Simulation summary

## Si: silicon with 3 B, 1 N and 1 H added, and 3 Si removed, in charge state −2, structure 1097fb
PBEsol results
energy relative to the initial configuration: -0.09 eV